We ran r2SCAN+rVV10 on Al2VTe4 (R-3m) and found that its calculated band gap is 0.67 eV.
We ran PBEsol on the (001) surface of Ti3CuAu2 (Pmma) and found that its surface energy is 1.85 J/m2.
When Ga(OH)2Cl (C2/c) is calculated with r²SCAN, the bulk modulus is 15 GPa.
When a ZrGe7O16(11-2) slab (C2) is calculated with r²SCAN, the surface energy is 0.97 J/m2.